First-principles data

Co6AlGaSi4 (space group P6/mmm) / GGA-PBEsol / density of states within about 0.4 eV of the Fermi level 0.776 states/eV per atom / shear modulus (Hill average) 111.5 GPa / Young's modulus (Hill average) 279.9 GPa / elastic constant C11 342.9 GPa / elastic constant C12 119.8 GPa / elastic constant C13 106.8 GPa